crystal & space group & case & method & remark & volume [Å³/atom] \\
\hline
RbInI4O12 & C2 & - & PET-OMAD-S (machine-learned potential) & - & 17 \\
orthorhombic RhAlCu2 & Pmm2, No. 25 & under biaxial strain of -3% in the (001) plane & SevenNet-0 (machine-learned potential) & - & 13 \\
rhombohedral PAt3 & R-3, No. 148 & under biaxial strain of +1.5% in the (0001) plane & rev-vdW-DF2 & - & 38 \\
In2GaAl2BAs6 & P1 & P1 order with 55% unlike pairs & r²SCAN & - & 23 \\
tetragonal Cu8Co & I4/mmm, No. 139 & - & PET-OMat-S (machine-learned potential) & - & 12 \\
tetragonal Fe4STe3 & P4mm, No. 99 & under biaxial strain of +1.5% in the (001) plane & r2SCAN+rVV10 & doubtful & 22 \\
cubic titanium monosilicide & P2_13, No. 198 & - & GGA-PBEsol & - & 15 \\
rhombohedral TiSn2S3Se3 & R3, No. 146 & uniaxial strain ∥ [11-20]: -1% & PET-OMat-S+D3(BJ) (machine-learned potential) & - & 23 \\
monoclinic Zn4SeTe2S & Cm, No. 8 & uniaxial strain ∥ [001]: -0.8% & HSE & - & 25 \\
trigonal HgB2C8N8 & P-3m1, No. 164 & P = 1 GPa & rev-vdW-DF2 & - & 16 \\
tetragonal LuScCu2O2Se2 & P4mm, No. 99 & P = 20 GPa & r²SCAN & - & 13 \\
orthorhombic Li2MgBr4 & Cmmm, No. 65 & - & PET-OMat-S (machine-learned potential) & - & 24 \\